Compound  Case  Functional  Remark  Change in electron barrier height at the top interface relative to the stoichiometric interface [eV]
ferroelectric orthorhombic (Pca2_1) Hf0.5Zr0.5O2(111) sandwiched between short-circuited Pt(111) electrodes  6 cation planes thick, ordered alloy, fcc Pt strained to fit the film, abrupt single-domain model, polarization counted from cubic fluorite, with 1/2 O removed for each outermost cation at its top interface, polarized toward the top interface  r2SCAN+rVV10  not checked against measurements; an electrode reconstructed; an electrode reconstructed in the reference capacitor  -0.24
short-circuited TiN(111)/Pca2_1-Hf0.5Zr0.5O2(001)/TiN(111) heterostructure with each electrode terminated by its Ti plane  8 cation planes thick, ordered alloy, rock-salt TiN strained to fit the film, abrupt single-domain model, polarization counted from cubic fluorite, with V in place of all the outermost cations and 1/2 O added for each outermost cation at its top interface, polarized toward the top interface  LDA on r2SCAN+rVV10 geometries  not checked against measurements; sensitive to spin; the reference film became distorted at an interface  1.34
polar Pca2_1 HfO2(111) slab between the (0001) faces of two ruthenium electrodes shorted together  6 cation planes thick, hcp Ru strained to fit the film, abrupt single-domain model, polarization counted from cubic fluorite, with 1 O removed for each outermost cation at its top interface, polarized away from the top interface  PBEsol on r2SCAN+rVV10 geometries  not checked against measurements  -0.20
metal-ferroelectric-metal stack of (001)-oriented Pca2_1 Hf0.5Zr0.5O2 and Si-terminated CoSi2(001) at zero bias  8 cation planes thick, ordered alloy, fluorite-type CoSi2 strained to fit the film, abrupt single-domain model, polarization counted from cubic fluorite, with 1 O added for each outermost cation at its top interface, polarized away from the top interface  TASK on r2SCAN+rVV10 geometries  not checked against measurements; the electrode is strained by up to 5.1%  -0.16